DFT (PBEsol) gives perovskite SrTiO3 with 1 La for Sr and 1 Al for Ti in 4 formula units (lowest arrangement found, (110) film at -2% biaxial strain, space group Pm) (remark: not checked against measurements; for one orientation of the dopants; its symmetry isn't settled) a lowest zone-center optical phonon frequency of the 20-atom cell without LO-TO splitting of 21 cm^-1 and a max. optical phonon freq. at Γ (20-atom cell, no NAC) of 850 cm^-1.

DFT (PBEsol) predicts that perovskite-phase BaTiO₃ with Zr occupying 7 of the Ti sites in 8 formula units (one SQS supercell relaxed to zero stress, P1 symmetry) (remark: not checked against measurements) has a lowest zone-center optical phonon frequency of the 40-atom cell without LO-TO splitting of 29 cm^-1 and a max. optical phonon freq. at Γ (40-atom cell, no NAC) of 799 cm^-1.

DFT (PBEsol) predicts that Al/F co-substituted rutile TiO₂ (1 Ti-site Al and 1 O-site F per 16 f.u.) (most stable ordering identified (Cm), optimized at zero stress) (remark: not checked against measurements) has a lowest zone-center optical phonon frequency of the 48-atom cell without LO-TO splitting of 57 cm^-1 and a max. optical phonon freq. at Γ (48-atom cell, no NAC) of 808 cm^-1.

DFT (PBEsol) gives TiO₂:Ge (rutile, 1 Ge_Ti in 8 f.u.) (space group C2/m, zero stress) (remark: not checked against measurements) a lowest zone-center optical phonon frequency of the 24-atom cell without LO-TO splitting of 55 cm^-1 and a max. optical phonon freq. at Γ (24-atom cell, no NAC) of 799 cm^-1.

DFT (PBEsol) gives Ruddlesden-Popper-type Ba₂ZrO₄ (coherently strained (001) film, biaxial ε∥ = +2%, P42/ncm symmetry) (remark: not checked against measurements) a lowest zone-center optical phonon frequency of the 28-atom cell without LO-TO splitting of 51 cm^-1 and a max. optical phonon freq. at Γ (28-atom cell, no NAC) of 709 cm^-1.

DFT (PBEsol) predicts that TiO₂:Sn (rutile, 1 Sn_Ti in 8 f.u.) (coherently strained (001) film, biaxial ε∥ = -2%, C2/m symmetry) (remark: not checked against measurements; functionals give different space groups) has a lowest zone-center optical phonon frequency of the 24-atom cell without LO-TO splitting of 34 cm^-1 and a max. optical phonon freq. at Γ (24-atom cell, no NAC) of 821 cm^-1.

DFT (PBEsol) predicts that perovskite-phase SrTiO₃ with Ba occupying 4 of the Sr sites in 8 formula units (one quasi-random cell, (001) film clamped to the lattice of SrVO3, space group P42mc) (remark: not checked against measurements; for one orientation of the dopants) has a lowest zone-center optical phonon frequency of the 40-atom cell without LO-TO splitting of 80 cm^-1 and a max. optical phonon freq. at Γ (40-atom cell, no NAC) of 835 cm^-1.

DFT (PBEsol) gives perovskite-phase SrTiO₃ with Zn occupying 1 of the Sr sites in 4 formula units (stress-free, space group Pm) (remark: not checked against measurements) a lowest zone-center optical phonon frequency of the 20-atom cell without LO-TO splitting of 89 cm^-1 and a max. optical phonon freq. at Γ (20-atom cell, no NAC) of 802 cm^-1.

DFT (PBEsol) predicts that rutile TiO2 with 4 interstitial H and 1 Ti vacancy in 16 formula units (most stable ordering identified (Cm), optimized at zero stress) (remark: not checked against measurements) has a lowest zone-center optical phonon frequency of the 51-atom cell without LO-TO splitting of 34 cm^-1 and a max. optical phonon freq. at Γ (51-atom cell, no NAC) of 3111 cm^-1.

DFT (PBEsol) predicts that Ruddlesden-Popper-type Sr₃Hf₂O₇ (stress-free, space group Cmc21) (remark: not checked against measurements) has a lowest zone-center optical phonon frequency of the 24-atom cell without LO-TO splitting of 71 cm^-1 and a max. optical phonon freq. at Γ (24-atom cell, no NAC) of 801 cm^-1.

DFT (PBEsol) gives TiO₂:Al,Ta (rutile, 1 Al_Ti + 1 Ta_Ti in 8 f.u.) (most stable candidate in the search, (101) layer of P1 symmetry locked in plane to the SnO₂ lattice) (remark: not checked against measurements; for one orientation of the dopants) a lowest zone-center optical phonon frequency of the 24-atom cell without LO-TO splitting of 49 cm^-1 and a max. optical phonon freq. at Γ (24-atom cell, no NAC) of 800 cm^-1.

DFT (PBEsol) predicts that (La, N) co-substituted perovskite SrTiO₃ (1 La on Sr sites and 1 N on O sites per 8 formula units) (most stable configuration found, fully relaxed cell, P1 symmetry) (remark: not checked against measurements) has a lowest zone-center optical phonon frequency of the 40-atom cell without LO-TO splitting of 49 cm^-1 and a max. optical phonon freq. at Γ (40-atom cell, no NAC) of 843 cm^-1.